Computed values

Within r²SCAN+rVV10, an O atom (bonded to H and C) of intact adsorbed acetic acid on clean β-Si3N4(10-10) surface (adsorbed at an areal density of 0.76/nm²) (remark: at best metastable, as a reacted form is lower; a bond of the surface opens) is found to have a d_O-H of 0.97 Å, a d_O-C of 1.40 Å and a height above the topmost non-hydrogen atom of the adsorbate-free surface of 2.9 Å.
an excess carbon atom in a-WN (in one cell, at the highest saddle of the easiest endless path, with nearby atoms N 1.37, W 2.01, W 2.02, W 2.32 Å away) was studied in r²SCAN (remark: a learned potential made the glass; no mode is imaginary here, as the unstable one also moves the host), where its lowest of the three C vibrational frequencies with host atoms fixed equals 268 cm⁻¹, its vibrational wavenumber of C in the frozen host (intermediate of three modes) equals 615 cm⁻¹ and its ν_max of the three C modes (host fixed) equals 1022 cm⁻¹.
The point defect K_i in ceria (CeO2) (growth conditions chosen to minimise the dopant's formation energy, K chemical potential -0.71 eV referenced to the element) was studied in r²SCAN with HSE06 band edges (remark: a lower state may be missing; not checked against measurements), where its formation energy at the VBM for charge state +1 equals 0.79 eV and its ΔH_f (E_F = E_VBM + E_g/2) equals 2.60 eV.
the gas-phase ligand exchange IrHF5 + SiH4 → IrH2F4 + SiH3F was studied in CCSD(T)//ωB97X-D3(BJ) (remark: not checked against measurements; a species has a lower, rearranged form; strong spin-orbit coupling is left out), where its Δ_rH(298 K) equals -287.9 kJ mol⁻¹.
Within r²SCAN+rVV10, the etch step (*Ge)2GeBr2 + Br(g) → (*Ge)GeBr3 + *Ge• (Br• breaking the Ge-Ge back bond; once the site has reacted with 1 HBr) on (2×1)-reconstructed Ge(100) carrying one H on every dimer atom (simulation cell with a 1.28 nm² cross-section parallel to the surface) (remark: the path was followed in a higher electronic state; without the halogen atom's spin-orbit coupling) is found to have a zero-point energy correction to the reaction energy, from separated reactants to product of 0.01 eV.
Vacancy-mediated manganese diffusion in Mo3Al in #223 (substitutional on the Mo site, paired with V_Mo) was studied in optB86b-vdW on r²SCAN geometries (remark: not checked against measurements; an upper bound; activation energies built on it missed their lab check), where its migration energy along [010] equals 2.87 eV, its upper bound on the migration barrier for three-dimensional diffusion equals 2.87 eV and its highest saddle-point energy for solute jumps, relative to the most stable solute–vacancy pair equals 2.35 eV.
Within r²SCAN, a Ga atom (bonded to 5 O; 2.56 Å from the defect) at an O vacancy holding one H (charge -1; as H on metal; the missing O was bonded to 1 In and 2 Ga; nearest metals Ga at 1.5 Å, In at 1.6 Å, Ga at 2.3 Å, Ga at 3.3 Å and In at 3.4 Å) in a-InGaO (In:Ga = 1:2) (remark: not checked against measurements; a learned potential made the glass; metals trap two of the electrons, and in HSE06 such forms are almost never as stable as charge +1; without the cell's charged background, about 0.2 eV higher per unit of positive charge; with the core hole its sign may differ) is found to have an initial-state chemical shift of the Ga 1s binding energy from its mean in the defect-free film of 0.40 eV and a Ga 1s binding energy shift without final-state effects, relative to the same atom in the absence of the defect of 0.21 eV.
Within RPBE, a single Hf adatom at an A step (with a square microfacet) of Al(111) (remark: the same calculation in r2SCAN+rVV10 missed its lab check on barriers; the adatom is metastable, as it's lower once it enters or rearranges the surface; it may sink or react before it hops) is found to have a terrace migration energy for hopping, upper terrace of 0.044 eV and a diffusion barrier for hopping along the lower step edge of 0.266 eV.